Calculated properties

tetragonal Zr2InAl in P4/mmm, tetragonal, +0.5% biaxial strain in the (100) plane / DFT-PBEsol (remark: without LO-TO splitting) / top optical phonon: 304 cm⁻¹
orthorhombic MgLu2O4 in Imma, orthorhombic / DFT-HSE06 / elastic Debye temperature: 371.2 K